First-principles data

[vdW-DF-cx] Al2Te2S (P1) (remark: doubtful: it includes the strain energy of another functional's geometry): mixing energy relative to Al2Te3 and Al2S3 in the Cc structure = 38.97 meV/atom